DFT results

With DFT-PBEsol, we obtain for Fe₃Cd in Pm3̄n, #223 a formation energy per atom of 0.4 eV/atom.
Calculations on Sr4SbNBr2 in P21/m with PET-OMat-S (machine-learned potential) yield a formation energy per atom of -1.4 eV/atom.
Calculations on Mg₃Pb₃Se₂Te₄ in P3m1, #156 with DFT (LDA) (remark: doubtful: it includes the strain energy of another functional's geometry) yield a formation energy per atom of -0.6 eV/atom.
Calculations on V₂CuSi in Ama2, #40 with DFT-PBEsol yield a formation energy per atom of -0.2 eV/atom.